We ran r²SCAN on r²SCAN+rVV10 geometries on the reaction Al-N + NH3 → Al-NH2 + H-N of one molecule with one Al-N bond in amorphous AlN (lowest found in a search over such bonds) (remark: the same calculation in r2SCAN+rVV10 missed its lab check on reaction energies; a learned potential made the glass; the search is unsure in glasses with a metal; the attacked bond doesn't fully break; includes a lasting rearrangement of the glass) and found that its energy of reaction from the separated gas molecule and glass, negative when energetically favored is -0.52 eV.
When the reaction NbI5* + SiCl3* → NbI4* + SiCl3I* on the Si-terminated NbSi2(10-12) surface is calculated with r²SCAN+rVV10//rev-vdW-DF2 (remark: this method puts whole depositions too far uphill; the surface itself rearranges), the reaction energy at infinite separation of the adsorbed species is -0.47 eV.
When the reaction [C2H3O2]* + Mo(C6H6)2 → [C2H3O2]Mo(C6H6)* + C6H6 at a full inhibitor layer of acetic acid (bound by AcOH + OH* → C2H3O2* + H2O; 3.4 per nm²) on a-SiO2 (4.1 OH/nm²) (slab cell with a surface area of 1.45 nm²) is calculated with HSE06-D3(BJ)//r²SCAN+rVV10 (remark: not checked against measurements; a structure isn't fully relaxed; one patch of a glass that a learned potential made; the slab has a lower form), the energy of the separated products relative to the separated reactants is 1.57 eV.
When the splitting of Ti(CH3)Cl2* into TiCl2* and CH3* on the Al3Ti(110) surface with aluminum as the outermost layer is calculated with rev-vdW-DF2 (remark: this method puts whole depositions too far uphill), the reaction energy at infinite separation of the adsorbed species is 0.28 eV.
When the reaction SiCl3N(CH3)2* → SiCl2N(CH3)2* + Cl* on Ni/Si-terminated NiSi(111) is calculated with optB88-vdW//rev-vdW-DF2 (remark: not checked against measurements), the reaction energy at infinite separation of the adsorbed species is -1.72 eV.
We ran RPBE//rev-vdW-DF2 on CH3O* dissociation to HCHO* + H* on the Al3Sc(111) surface exposing both Al and Sc (remark: not checked against measurements) and found that its reaction energy at infinite separation of the adsorbed species is 0.42 eV.
When the reaction HCO* → CH* + O* on Rh(111) precovered with 4.0 C per nm² (1.01 nm² cell) is calculated with rev-vdW-DF2 (remark: not checked against measurements), the reaction energy at infinite separation of the adsorbed species is 0.00 eV.
When the TiSi(210) surface reaction SiI2N(CH3)2* → SiIN(CH3)2* + I* (Si-terminated slab, cell edges b < c < a) is calculated with rev-vdW-DF2 (remark: not checked against measurements), the reaction energy at infinite separation of the adsorbed species is -0.29 eV.